First-principles data

r2SCAN predicts that the (010) surface of CaO2 [C2/c] (5.3 Å film) has an IP of 3.2 eV.
LDA gives the (001) BaTiO3 surface [C2/c, monoclinic] (11.9 Å thin film) an IP of 5.4 eV.
PBEsol gives the (100) surface of YMoN3 [Ama2] (7.4 Å film) an IP of 4.5 eV.
HSE06 gives the (010) surface of MgCdZn2Se4 [Cm] (8.2 Å film) an IP of 6.5 eV.
optPBE-vdW predicts that the (001) CdHfF6 surface [Fm-3m, cubic] (12.6 Å thin film) has an IP of 9.8 eV.
LDA gives the (100) CdHg2Zn2Te5 surface [I-4m2, tetragonal] (8.9 Å thin film) an IP of 5.2 eV.
PBEsol predicts that the (100) surface of Ga5P4As [I-4m2] (3.9 Å film) has an IP of 5.4 eV.
LDA predicts that the (010) Ag2HgSnS3Te surface [Cm, monoclinic] (16.3 Å thin film) has an IP of 6.0 eV.